First-principles data

interstitial O at the coincidence interface of Al3Sc(111) with N-terminated wurtzite AlN(000-1), one solute atom per 1.16 nm², matched at 4:13 surface cells, rotated by 13.9°, AlN strained by 3.2% and 3.2%
functional: DFT-PBEsol
remark: not checked against measurements; an idealized interface, with no sites tried inside the AlN
segregation energy from an interstitial site in bulk Al3Sc (negative if bound) (most stable site): -1.72 eV